Calculated properties

S₈Zr₅ (space group C2/m) | DFT (r2SCAN) | electronic density of states at the Fermi level N(EF): 0.35 per eV per atom
La₆NOSn₂ (space group Fm3̄m) | r²SCAN+rVV10 | electronic density of states at the Fermi level N(EF): 0.77 per eV per atom
AgAu₅In₂ (space group Pbam) | DFT (r2SCAN) | electronic density of states at the Fermi level N(EF): 0.29 per eV per atom
HfPd12Au6 (space group R-3) | DFT (r2SCAN) | electronic density of states at the Fermi level N(EF): 0.39 per eV per atom
BaPd4Ge4 (space group I4/m) | DFT (r2SCAN) | electronic density of states at the Fermi level N(EF): 0.31 per eV per atom
Ga₂Y (space group Imma) | DFT (r2SCAN) | electronic density of states at the Fermi level N(EF): 0.48 per eV per atom
Y3Co2Sn3 (space group Cmcm) | DFT (r2SCAN) | electronic density of states at the Fermi level N(EF): 0.50 per eV per atom
AgPt₇ (space group Fm3̄m) | DFT (r2SCAN) | electronic density of states at the Fermi level N(EF): 1.24 per eV per atom
BiLa₄S₂Sb (space group P2/m) | r²SCAN+rVV10 | electronic density of states at the Fermi level N(EF): 0.48 per eV per atom
Ag₂Al₉La₃ (space group Immm) | DFT (r2SCAN) | electronic density of states at the Fermi level N(EF): 0.41 per eV per atom
FeIrNbRu (space group Pmmm) | DFT (r2SCAN) | electronic density of states at the Fermi level N(EF): 0.58 per eV per atom
Cu₂GaSrZn (space group Imm2) | DFT (r2SCAN) | electronic density of states at the Fermi level N(EF): 0.40 per eV per atom
RhPt6Ag (space group P4/mmm) | DFT (r2SCAN) | electronic density of states at the Fermi level N(EF): 0.96 per eV per atom
Ir₂SiTi (space group Cmcm) | DFT (r2SCAN) | electronic density of states at the Fermi level N(EF): 0.33 per eV per atom
Ca₂GaZn (space group P4/mmm) | DFT (r2SCAN) | electronic density of states at the Fermi level N(EF): 0.51 per eV per atom
HfNbSn (space group I4mm) | DFT (r2SCAN) | electronic density of states at the Fermi level N(EF): 0.51 per eV per atom
InZn₇ (space group Fm3̄m) | DFT (r2SCAN) | electronic density of states at the Fermi level N(EF): 0.31 per eV per atom
Au₃MgSn (space group Pmmn) | DFT (r2SCAN) | electronic density of states at the Fermi level N(EF): 0.31 per eV per atom
AlMnV₆ (space group Pm3̄) | DFT (r2SCAN) | electronic density of states at the Fermi level N(EF): 0.49 per eV per atom
GaGe₄Pd₃Y₂ (space group P4̄m2) | DFT (r2SCAN) | electronic density of states at the Fermi level N(EF): 0.23 per eV per atom
LaNiPdSi2 (space group I-4m2) | DFT (r2SCAN) | electronic density of states at the Fermi level N(EF): 0.61 per eV per atom
Ga₃Ti₂ (space group P4/m) | DFT (r2SCAN) | electronic density of states at the Fermi level N(EF): 0.52 per eV per atom
TlMgRu2O8 (space group C2/m) | DFT (r2SCAN) | electronic density of states at the Fermi level N(EF): 0.30 per eV per atom
Sr2ScRh4Sb3 (space group P-4m2) | DFT (r2SCAN) | electronic density of states at the Fermi level N(EF): 0.47 per eV per atom